First-principles data

We ran DFT (r2SCAN) on Ni3Zn7 (C2/m) and found that its Ni–Zn nearest-neighbor distance is 2.51 Å and its distance between nearest zinc atoms is 2.56 Å.

We ran DFT (r2SCAN) on AgGe2SiAs4 (Fmm2, orthorhombic) and found that its Si–As nearest-neighbor distance is 2.36 Å, its Ge–As nearest-neighbor distance is 2.50 Å and its Ag–As nearest-neighbor distance is 2.54 Å.

We ran r2SCAN+rVV10 on Tl3ZrBr7 (Cm) and found that its Zr–Br nearest-neighbor distance is 2.62 Å and its Tl–Br nearest-neighbor distance is 2.95 Å.

We ran DFT (r2SCAN) on UPdGe (Pnma, orthorhombic) and found that its Pd–Ge nearest-neighbor distance is 2.57 Å and its U–Pd nearest-neighbor distance is 3.02 Å.

We ran DFT (r2SCAN) on Sr3Ga3Al2 (Cmcm, orthorhombic) and found that its Ga–Al nearest-neighbor distance is 2.72 Å and its Sr–Ga nearest-neighbor distance is 3.23 Å.

When Sm2BiHO (I-4m2, tetragonal) is calculated with DFT (r2SCAN), the Sm–H nearest-neighbor distance is 2.33 Å, the Sm–O nearest-neighbor distance is 2.33 Å and the Sm–Bi nearest-neighbor distance is 3.40 Å.

We ran DFT (r2SCAN) on Er3Pt (Pnma, orthorhombic) and found that its Er–Pt nearest-neighbor distance is 2.76 Å.

We ran DFT (r2SCAN) on Ca3YAs3 (P213, cubic) and found that its Y–As nearest-neighbor distance is 2.86 Å and its Ca–As nearest-neighbor distance is 2.93 Å.

When RbTl2SeF (P21/m, monoclinic) is calculated with r2SCAN+rVV10, the Tl–F nearest-neighbor distance is 2.36 Å, the Rb–F nearest-neighbor distance is 2.68 Å and the Tl–Se nearest-neighbor distance is 3.01 Å.

We ran DFT (r2SCAN) on Ca4Pd2Pt (R-3m, rhombohedral) and found that its Ca–Pd nearest-neighbor distance is 2.98 Å and its Ca–Pt nearest-neighbor distance is 3.00 Å.

We ran DFT (r2SCAN) on Cr4RuRh (F-43m, cubic) and found that its distance between nearest chromium atoms is 2.34 Å, its Cr–Rh nearest-neighbor distance is 2.75 Å and its Cr–Ru nearest-neighbor distance is 2.75 Å.

When Fr2Pu2O7 (C2/m, monoclinic) is calculated with r2SCAN+U, the Pu–O nearest-neighbor distance is 1.81 Å and the Fr–O nearest-neighbor distance is 3.04 Å.